DFT results

[BEEF-vdW] SiTe in R-3m (remark: doubtful): N(E) within ~0.4 eV of E_F = 0.254 states/eV per atom
[r2SCAN] Ti8C3N2 in C2/m: unit cell dimension a = 10.48 Å, lattice parameter b = 6.057 Å, c lattice constant = 5.248 Å
[PBEsol] Ir2RhAl8, (001) surface slab, thickness ≈ 11 Å, indices referred to the ordered cell, Ga substituted for the outermost Al: N(E) within ~0.2 eV of E_F = 0.247 states/eV per atom
[r2SCAN] BeHg3S4 in I-42m: electron effective mass = 0.11 m_e
[PET-MAD-S 1.6 (machine-learned potential)] Sr2Pd2Bi3 in C2/m: bulk modulus B = 48 GPa
[TPSSh] InGa2AlAs4 in Pmm2, v_As× (next to 2 Al and 2 In), 32 atoms/cell (remark: doubtful): total spin moment m_s of the cell = 0.500 Bohr magnetons, maximum atom-resolved spin moment = 0.054 Bohr magnetons
[r2SCAN] Mg7Sb in P-6m2, Mg_Sb×, 48 atoms/cell: mean outward NN displacement Δr around the defect = 0.007 Å, max. displacement of host atoms = 0.021 Å
[r2SCAN] hexagonal CrSi2, Y_Cr, 1 in every 9 substituted (remark: doubtful): energy of substitution = 3.6 eV
[vdW-DF3-opt2] LaZr2NbO8 in I-4, La_i×, 24-atom cell, μ_i = μ_i(pure element) (remark: doubtful: it includes the strain energy of another functional's geometry): E_form = 3.2 eV
[r2SCAN] ScAl2B3N6 in Cm: calculated widest gap in the density of states around E_F = 3.360 eV, calculated HOMO-LUMO gap = 3.360 eV
[r2SCAN] Mn2FeCoN4 in I-4, Cd substituting for Co, 1 in 4: unit cell dimension a = 4.275 Å, c lattice constant = 8.469 Å, average nearest-neighbor distance at the 4-coordinate dopant site = 2.151 Å, relative change in volume per atom = 3.196 %
[r2SCAN] La3RhZn3Sn2 in P-62m: volume per atom = 24 Å³/atom